First-principles data

When an isolated pair of neutral Al and Ga atoms (lowest electronic state found, relative to the separate atoms) is calculated with scalar-relativistic Hartree-Fock (remark: not checked against measurements), the V(r = 0.2 Å) is 7705.4 eV, the V(r = 0.25 Å) is 4859.1 eV, the V(r = 0.3 Å) is 3179.8 eV, the V(r = 0.35 Å) is 2156.0 eV, the V(r = 0.4 Å) is 1501.0 eV and the V(r = 0.45 Å) is 1077.4 eV.
When Fe in an interstitial position (Fe_i) in 4H-CSi in P63mc (4H polytype, -2 charge state, free-carrier scattering neglected, directionally averaged) is calculated with HSE06 (partly with r²SCAN force constants) + T-matrix and Boltzmann transport (remark: the same calculation in r2SCAN missed its lab check on dopants that give free carriers; the defect's scattering is probably a little low; rough, as it's largely extrapolated to long waves; from a small supercell, whose images affect the defect strongly), the κL at 300 K with 1 × 10²¹ defects/cm³ is 81.6 W/(m·K).
When an intermediate of the gas-phase reaction Hf(CH3O)(MeCp)2(CH3) + Si(NH2)4 → Hf(MeCp)2(CH3)(NH2) + Si(NH2)3(OCH3) (singlet, with both the old and the new bonds; second reactant: a molecular model of an amino group; surface modeled: silicon nitride) is calculated with ωB97X-D3(BJ), the S − ΣS(free reactants) at 298 K, 1 bar is -222.6 J/(mol K) and the overall charge on the first reactant's atoms by Hirshfeld (stockholder) partitioning is 0.05 e.
We ran ωB97M-V//ωB97X-D3(BJ) on the protolytic elimination of HCl from SnCl2 + CH3OH to form Sn(CH3O)Cl in the gas phase and found that its heat of reaction ΔH at 298 K is 48.9 kJ/mol, its Gibbs free energy of the products relative to the reactants at 100 °C and 1 bar is 54.6 kJ/mol, its Gibbs free energy of the products relative to the reactants at 200 °C and 1 bar is 56.2 kJ/mol, its Gibbs free energy of the products relative to the reactants at 300 °C and 1 bar is 57.7 kJ/mol and its Gibbs free energy of the products relative to the reactants at 400 °C and 1 bar is 59.1 kJ/mol.
When Mo in an interstitial position (Mo_i) in monoclinic HfO2 in P21/c is calculated with HSE06 hybrid DFT (remark: a lower state may be missing; less sure for a partly filled d or f shell; the host's gap may be too narrow; this method missed its lab check), the (+2/+1) defect level above the top of the valence band is 3.52 eV, the (+2/+1) defect level below the bottom of the conduction band is 2.16 eV, the (+1/0) defect level above the top of the valence band is 4.40 eV and the (+1/0) defect level below the bottom of the conduction band is 1.29 eV.
We ran r2SCAN meta-GGA on an unsupported (100) film with a thickness of 1.07 nm, made of Cu in Fm-3m (slab of 6 atomic layers, ordered F adlayer (7.8 atoms/nm²) on the top surface) and found that its separation of atomic planes 1 and 2 from the top after relaxation is 1.773 Å, its separation of atomic planes 2 and 3 from the top after relaxation is 1.804 Å and its separation of atomic planes 3 and 4 from the top after relaxation is 1.795 Å.
When the aqueous Si(OSiH3)3–F + H2O reaction (Si–F cleavage assisted by HF, cluster model of fluorinated SiO2) (3 extra explicit H2O, [etchant] = 1 M, associative pathway) is calculated with ωB97M-V/C-PCM//B3LYP-D4 (remark: this method missed its lab check; in ωB97M-V/SMD it lies below a neighboring minimum, so is no barrier from that side), the G(TS1) − G(separated reactants) for Si–O bond formation with H transfer at 25 °C is 73.8 kJ/mol.
When Co replacing Cu at the (101)[010] STGB in θ-CuAl2 (solute coverage of one atom per 0.92 nm²) is calculated with RPBE (remark: not checked against measurements; a lower structure of the clean boundary exists), the minimum segregation energy over all sites, relative to a substitutional site in bulk CuAl2 (negative if bound) is -0.19 eV.
We ran r2SCAN meta-GGA on an ordered alloy with lead at a site fraction x = 1/16 on the silicon sublattice of Si in Fd-3m (neutral Si15Pb supercell, space group F-43m, (111)[11-2] shear, all other stress components relaxed) and found that its strain energy at 21% shear strain is 118.0 meV atom⁻¹, its strain energy at 24.5% shear strain is 151.2 meV atom⁻¹, its strain energy at 28% shear strain is 186.3 meV atom⁻¹, its strain energy at 31.5% shear strain is 222.6 meV atom⁻¹, its strain energy at 35% shear strain is 258.7 meV atom⁻¹ and its strain energy at 38.5% shear strain is 294.1 meV atom⁻¹.
When O2Si in P3121 (α-quartz phase, tensile loading in the [2-1-13] direction, remaining stresses relaxed to zero) is calculated with r2SCAN meta-GGA (remark: the indices depend on the axes' setting, which may be turned 180° about c from the usual one; on a coarse k-mesh that may miss the band edges), the Eg at σ_max(r2SCAN) is 2.99 eV.
When an O atom (bonded to 2 In and 2 Zn; 3.12 Å from the defect) at an O vacancy (charge 0; the missing O was bonded to 1 Ga and 2 Zn; nearest metals Ga at 1.6 Å, Zn at 1.7 Å, Zn at 1.7 Å, Zn at 3.0 Å and Zn at 3.2 Å) in amorphous In-Ga-Zn-O (In:Ga:Zn = 5:1:3) is calculated with LAK on r²SCAN geometries (remark: such values missed their lab check; a learned potential made the glass), the ¹⁷O quadrupole coupling constant (C_Q) is 3.50 MHz.
We ran r²SCAN ΔSCF on C on the O site (C_O) in monoclinic O2Zr (charge -2, on the O site with 4 Zr at 2.15 to 2.27 Å, atom: O with 3 Zr at 2.01 to 2.19 Å, 2.6 Å from the defect) (remark: such values missed their lab check) and found that its oxygen 1s core-electron binding energy minus its value at the same site in the defect-free lattice is -0.64 eV, its O 1s XPS chemical shift vs. the mean of all oxygen sites in the defect-free crystal is -0.87 eV, its O 1s initial-state CLS vs. the equivalent site in defect-free bulk is -0.56 eV and its final-state contribution to the O 1s core-level shift relative to the same site in the perfect crystal is -0.08 eV.
We ran rev-vdW-DF2//r²SCAN+rVV10 on Si0.5Ge0.5(100)-(2×1), with one H on each dimer atom, after replacing 6.5 H per nm² by Cl (1.23 nm² cell) (remark: one random arrangement of the alloy; r2SCAN+rVV10 missed its lab check on level shifts) and found that its shift of the vacuum level from the unmodified surface, relative to the potential deep in the slab is 1.28 eV.
We ran RPBE on a Si dangling bond (backed by two Si and one O) near the interface of SiO2 on Si(001) (1.2 Å into the Si from interface 1, total charge 0, reaction: Si-H → H in one of that atom's back bonds) (remark: one path at one site in one model; the same calculation in HSE06 missed its lab check) and found that its forward barrier height is 1.89 eV, its reverse activation energy is 0.08 eV and its reaction energy is 1.81 eV.
When the gas-phase dissociation InMe(OH2)⁺ → In(OH2)⁺ + CH3 is calculated with ωB97M-V//ωB97X-D3(BJ) (remark: not checked against measurements), the D(0 K) is 0.56 eV.
When a Ga atom (neighbours O at 1.89, 1.95, 1.98, 2.03 and 2.05 Å; nearest metal Ga at 3.02 Å; 1.79 Å from the defect) at an O vacancy (charge +1; the missing O was bonded to 1 In and 3 Ga; nearest metals Ga at 1.8 Å, Ga at 1.8 Å, Ga at 2.3 Å, In at 2.8 Å and Ga at 3.1 Å) in amorphous indium-gallium oxide (1:2 In:Ga) is calculated with LAK on r²SCAN geometries (remark: a learned potential made the glass; this form is never the stable one in HSE06), the local s spin magnetization inside the PAW sphere is 0.016 electrons, the atomic p spin population (PAW sphere) is 0.018 electrons and the d-projected spin population within the atomic PAW sphere is 0.009 electrons.